First-principles data

Compound & System & Functional & Remark & Result \\
\hline
otherwise H-covered Si(001)-2×1 with rebonded SB steps & reaction SiH2Cl2(g) → SiH2Cl* + Cl* (dissociative adsorption) at the two atoms of the upper terrace's last dimer (bare Si and bare Si), 4.73 nm² cell & r²SCAN+rVV10 & - & length of the newly formed Si-Si bond in the product 2.33 Å; length of the newly formed Cl-Si bond in the product 2.09 Å \\
gas-phase dissociative electron attachment e⁻ + InCl2(Me-amd) → InCl(Me-amd)⁻ + Cl & Me-amd: N,N'-dimethylacetamidinato & ωB97M-V//ωB97X-D3(BJ) & not checked against measurements & 0 K thermochemical threshold energy 1.83 eV \\
amorphous LaAlO3 & reaction La-O + NH3 → La-NH2 + H-O of one molecule with one La-O bond, at the bond with the lowest transition state found & PBE0-D3(BJ) on r²SCAN+rVV10 geometries & barely checked against measurements; a learned potential made the glass; probably about 0.2 eV too low, to judge by coupled cluster on molecules; the search is unsure in glasses with a metal; the attacked bond doesn't fully break & barrier height from the molecule's lowest-energy configuration adjacent to the bond 0.45 eV \\
heavily zirconium-doped ZnO (P63mc, 2.78% of the zinc replaced, 1.2×10²¹ dopant atoms/cm³) & periodic array of neutral dopants, at the undoped r2SCAN lattice, no spin-orbit coupling & LAK on r²SCAN geometries & the same calculation in HSE06 missed its lab check & EF − EV 3.041 eV; absorption-edge blueshift 1.788 eV; electron optical effective mass 0.572 m_e; bare plasma frequency ωp 2.38 eV \\